Computed values

[DFT-r2SCAN] cubic Hf₄CoIr₃Sb₄ (P4̄3m), +1.5% strain applied along the [111] axis: me* = 1.72 mₑ
[DFT-r2SCAN] rhombohedral Al₂PAs (R3m): me* = 0.32 mₑ
[DFT (LDA)] quartz (silicon dioxide) (P3₂21), external pressure of 4.5 GPa: me* = 0.48 mₑ [measured: SiO2 (amorphous): electron mass = 0.5 m_e (film, tunnelling effective mass, thermally grown thin oxide, Fowler-Nordheim tunnelling)]
[revTPSS] tetragonal hafnium titanate (I4₁md), external pressure of 15 GPa: me* = 1.74 mₑ
[SCAN] monoclinic GeSi₃O₈ (C2), biaxially strained by +1.2% in the (001) plane: me* = 0.59 mₑ
[DFT-PBEsol] monoclinic CdZn₃Se₂Te₂ (Pm), biaxially strained by -1.2% in the (001) plane: me* = 0.07 mₑ
[rSCAN] monoclinic NbVO₅ (Cm): me* = 1.36 mₑ
[PBE+D3(BJ)] GaTe, sheet: me* = 0.28 mₑ
[revTPSS] orthorhombic Ge₃Si₇ (Imm2), ε_biax = +3% in the (001) plane, all other strains zero: me* = 0.26 mₑ
[PBE+D3(BJ)] trigonal Mo₂SeTe₃ (P3m1): me* = 0.46 mₑ
[revPBE] tetragonal LuPb₂NbO₆ (P4/mmm) (remark: doubtful): me* = 0.47 mₑ
[GLLB-SC] hexagonal B₂NP (P6̄m2): me* = 0.24 mₑ
[DFT-PBE] monoclinic InGa₂AlO₆ (Cm), -1% strain applied along the [001] axis: me* = 0.25 mₑ
[DFT-PBEsol] B-niobia, -1.6% strain applied along the [010] axis: me* = 1.19 mₑ [measured: Nb2O5 (α): electron mass = 4 m_e (oxygen-deficient, n-type, Seebeck effect)]
[SCAN] Na2TaNbO6 (Fm-3m): me* = 0.43 mₑ
[DFT-PBE] rock-salt barium selenide, external pressure of 0.5 GPa: me* = 0.40 mₑ